- NiPt5Cu4 [P4/mmm]: r2SCAN meta-GGA nearest neighbours (Ni–Pt) 2.60 Å, nearest neighbours (Pt–Cu) 2.64 Å
- AgHf4S8 [F-43m]: r2SCAN meta-GGA nearest neighbours (Ag–S) 2.46 Å, nearest neighbours (Hf–S) 2.54 Å
- La$_{2}$ScPd$_{4}$Al$_{3}$ [P-4m2, #115]: r2SCAN meta-GGA nearest neighbours (Pd–Al) 2.52 Å, nearest neighbours (Sc–Pd) 2.68 Å, nearest neighbours (La–Pd) 3.34 Å
- Na$_{3}$Tm$_{2}$SbTe$_{6}$ [C2/m, #12]: r²SCAN+rVV10 nearest neighbours (Tm–Te) 3.04 Å, nearest neighbours (Sb–Te) 3.06 Å, nearest neighbours (Na–Te) 3.19 Å
- AgZn$_{2}$WO$_{6}$ [P2$_{1}$/c, #14]: r2SCAN meta-GGA nearest neighbours (W–O) 1.90 Å, nearest neighbours (Zn–O) 1.95 Å, nearest neighbours (Ag–O) 2.06 Å
- Ba$_{4}$NpS$_{6}$ [R-3c, #167]: r²SCAN+rVV10 nearest neighbours (Np–S) 2.70 Å, nearest neighbours (Ba–S) 3.12 Å
- Y$_{2}$IrPdSi$_{4}$ [Amm2, #38]: r2SCAN meta-GGA nearest neighbours (Ir–Si) 2.33 Å, nearest neighbours (Pd–Si) 2.36 Å, nearest neighbours (Y–Si) 3.08 Å, nearest neighbours (Y–Pd) 3.14 Å
- Hf$_{6}$CuSn$_{2}$ [P-62m, #189]: r2SCAN meta-GGA nearest neighbours (Hf–Cu) 2.63 Å, nearest neighbours (Hf–Sn) 2.98 Å
- Sc$_{3}$Ru$_{2}$RhSn$_{3}$ [P-62m, #189]: r2SCAN meta-GGA nearest neighbours (Rh–Sn) 2.70 Å, nearest neighbours (Ru–Sn) 2.75 Å, nearest neighbours (Sc–Ru) 2.88 Å
- Ni$_{14}$CuSn [Amm2, #38]: r2SCAN meta-GGA nearest neighbours (Ni–Ni) 2.43 Å, nearest neighbours (Ni–Cu) 2.49 Å, nearest neighbours (Ni–Sn) 2.50 Å
- Fe14IrGe [Cmmm]: r2SCAN meta-GGA nearest neighbours (Fe–Fe) 2.45 Å, nearest neighbours (Fe–Ge) 2.51 Å, nearest neighbours (Fe–Ir) 2.51 Å
- Y$_{6}$Ru$_{5}$Ag [Immm, #71]: r2SCAN meta-GGA nearest neighbours (Y–Ru) 2.91 Å, nearest neighbours (Y–Ag) 3.02 Å
- C13H15FO2 [P-1]: r²SCAN+rVV10 nearest neighbours (C–H) 1.08 Å, nearest neighbours (C–F) 1.36 Å, nearest neighbours (C–C) 1.38 Å, nearest neighbours (C–O) 1.40 Å
- Ca2Rh5SiB2 [P4/mbm]: r2SCAN meta-GGA nearest neighbours (Rh–B) 2.21 Å, nearest neighbours (Rh–Si) 2.60 Å, nearest neighbours (Ca–B) 2.70 Å
- Rb$_{3}$WO$_{3}$F$_{3}$ [R3, #146]: r2SCAN meta-GGA nearest neighbours (W–O) 1.78 Å, nearest neighbours (W–F) 2.09 Å, nearest neighbours (Rb–F) 2.70 Å
- Ag7MgF12 [R-3]: r2SCAN meta-GGA nearest neighbours (Mg–F) 1.98 Å, nearest neighbours (Ag–F) 2.18 Å